Simulation summary

| formula | symmetry | case | theory | minimum H-Mo distance [angstrom] |
|---|---|---|---|---|
| Mo | Im3̄m | Al_Mo + H_i defect complex, 108-site supercell, pair separation 3.62 Å, 1 common host neighbor, H coordinated by 4 Mo | r2SCAN | 1.83 |